Computed values

Si(001)-(2×1):Cl surface with SB steps of the rebonded type, bare only at the reaction site, reaction Cl* + H* → HCl(g) (recombinative desorption) at two neighbouring rebonded atoms at a step's foot (Si-Cl and Ge-H), surface cell area 4.73 nm² by transition-state theory on rev-vdW-DF2//r2SCAN+rVV10 (remark: r2SCAN+rVV10 missed its lab check on barriers; the products lie above the transition state; the saddle may be that of another motion) -> log10 of the rate constant of crossing the barrier in s⁻¹ (400 °C) -1.3, log10 of the rate constant of crossing the barrier in s⁻¹ (600 °C) 2.3, log10 of the rate constant of crossing the barrier in s⁻¹ (800 °C) 4.6, log10 of the rate constant of crossing the barrier in s⁻¹ (1000 °C) 6.1
α-quartz SiO2(0001) with 9.7 geminal silanols per nm², etch step (*O)2Si(OH)2 + H2O(g) + H2O(g) → (*O)Si(OH)3 + *OH + H2O(g) (H2O breaking the Si-O back bond, with a second H2O as the proton's relay), 1.44 nm² cell by transition-state theory on HSE06-D3(BJ)//r2SCAN+rVV10 with a CCSD(T) cluster correction (remark: r2SCAN+rVV10 missed its lab check on barriers) -> log10 of the rate constant of crossing the barrier in s⁻¹ (from the adsorbed state, 25 °C) -24.1, log10 of the rate constant of crossing the barrier in s⁻¹ (from the adsorbed state, 250 °C) -8.8, log10 of the rate constant of crossing the barrier in s⁻¹ (from the adsorbed state, 600 °C) -0.6
otherwise hydrogen-terminated Si(110) surface, reaction GeH4(g) → GeH3* + H* (dissociative adsorption) at two bonded surface atoms (bare Si and bare Si), surface cell area 1.25 nm² by transition-state theory on HSE06-D3(BJ)//r2SCAN+rVV10 (remark: r2SCAN+rVV10 missed its lab check on barriers) -> log10 of the rate constant of crossing the barrier in s⁻¹ (from the adsorbed state, 800 °C) 10.2, log10 of the rate constant of crossing the barrier in s⁻¹ (from the adsorbed state, 1000 °C) 10.5